DFT results

crystal	symmetry	system	functional	true tensile stress σ at ε = 15% [GPa]	true tensile stress σ at ε = 17.5% [GPa]	true tensile stress σ at ε = 20% [GPa]	true tensile stress σ at ε = 22.5% [GPa]	true tensile stress σ at ε = 25% [GPa]	true tensile stress σ at ε = 27.5% [GPa]
cubic Si	Fd3̄m	under uniaxial tension along [210], all other stress components relaxed	RPBE	16.9	18.3	19.0	19.1	18.9	18.4